Calculated properties

HSE06 hybrid DFT run on tetragonal Zn2In3(100) slab in P4/mbm, 10.8 Å slab (remark: doubtful) finished: electronic DOS in a window of about ±0.2 eV centered on the Fermi energy = 0.414 states/eV per atom